Calculated properties

AgSbSe2S in Cmc21 by MACE-MPA-0 (machine-learned potential) (remark: doubtful: the cell and its end members may not have kept one structure) -> energy of mixing from AgSbSe3 and AgSbS3 in the Cmcm structure 19.05 meV/atom